First-principles data

Within PBEsol ΔSCF on r2SCAN+rVV10 geometries, an I atom (bonded to 4 Ta of the surface; one of 2 alike) of reacted SiH2I2 (split into SiH (on Ta), H (on Ta) and 2 × I (on Ta)) on clean Ta(110) (adsorbate coverage of 0.81 per nm²) (remark: not checked against measurements; other products may be lower) is found to have an I 3d5/2 BE shift (after adding the work function of the surface without adsorbates, reference: I attached to Si in SiH$_{2}$I$_{2}$ vapor) of -1.33 eV.